Task: estimate the r2SCAN+rVV10 result for ZnGeF4 (space group P-1) (remark: without LO-TO splitting).
Answer: highest zone-center phonon frequency 548 cm⁻¹

Q: What does r2SCAN give for Eu2Cu6P5 (space group I4/mmm) (remark: without LO-TO splitting)?
A: The highest zone-center phonon frequency is 363 cm⁻¹.

Task: estimate the r2SCAN result for MgPtTeO6 (space group P-31c) (remark: without LO-TO splitting).
Answer: highest zone-center phonon frequency 698 cm⁻¹

Task: estimate the r2SCAN+rVV10 result for ZrSe2S (space group P21/m) (remark: without LO-TO splitting).
Answer: highest zone-center phonon frequency 418 cm⁻¹

Task: estimate the r2SCAN result for Ba3GaO4F (space group I4/mcm) (remark: without LO-TO splitting).
Answer: highest zone-center phonon frequency 633 cm⁻¹

Task: estimate the r2SCAN result for BaLaF5 (space group P4/mmm) (remark: without LO-TO splitting).
Answer: highest zone-center phonon frequency 396 cm⁻¹

Q: What does r2SCAN give for CuGa5S8 (space group P-42m) (remark: without LO-TO splitting)?
A: The highest zone-center phonon frequency is 392 cm⁻¹.

Q: What does r2SCAN+rVV10 give for WMo2Se6 (space group P3m1) (remark: without LO-TO splitting)?
A: The highest zone-center phonon frequency is 355 cm⁻¹.